DFT results

We ran rev-vdW-DF2 on calcium selenide [No. 225] (keeping the PbSe lattice) and found that its reciprocal of the direction-averaged inverse hole effective mass is 0.416 m_e. When Ga2Al3Sb5 [Imm2] (-0.75% biaxial strain in the (100) plane) is calculated with rSCAN, the reciprocal of the direction-averaged inverse hole effective mass is 0.154 m_e. We ran DFT-LDA on MgHF [No. 216] and found that its reciprocal of the direction-averaged inverse hole effective mass is 0.817 m_e. When HfSi2O6 [No. 21] is calculated with DFT (PBE) (remark: doubtful), the reciprocal of the direction-averaged inverse hole effective mass is 1.994 m_e. When Ba2LiScO4 [No. 123] is calculated with DFT (PBEsol), the reciprocal of the direction-averaged inverse hole effective mass is 0.928 m_e. When BaSrHfZrO6 [No. 47] is calculated with DFT (PBE) (remark: doubtful), the reciprocal of the direction-averaged inverse hole effective mass is 1.184 m_e. We ran WC on a 2D form of Sb2SeTe2 (-1.5% uniaxial strain along the shortest lattice vector) and found that its reciprocal of the direction-averaged inverse hole effective mass is 0.322 m_e. We ran DFT (PBE) on CdHgZnTe3 [No. 44] and found that its reciprocal of the direction-averaged inverse hole effective mass is 0.092 m_e. We ran DFT (PBE) on β-quartz germanium dioxide [No. 180] (remark: doubtful) and found that its reciprocal of the direction-averaged inverse hole effective mass is 3.525 m_e. We ran rev-vdW-DF2 on Ca2OS [P-4m2] (remark: doubtful) and found that its reciprocal of the direction-averaged inverse hole effective mass is 0.771 m_e. We ran GLLB-SC on Cu2InGaO4 [No. 58] (remark: doubtful) and found that its reciprocal of the direction-averaged inverse hole effective mass is 2.780 m_e. When Na4SSe [No. 38] is calculated with r2SCAN meta-GGA, the reciprocal of the direction-averaged inverse hole effective mass is 0.563 m_e.